Computed values

We ran r²SCAN on Cl<sub>2</sub>La<sub>2</sub>O<sub>7</sub>Ta<sub>2</sub> [#12] (face: (0 1 0)) and found that its area fraction of {010} facets in the Wulff shape is 0.0 %.
When Ge<sub>3</sub>Sc [#63] (face: (0 1 0)) is calculated with r²SCAN, the area fraction of {010} facets in the Wulff shape is 7 %.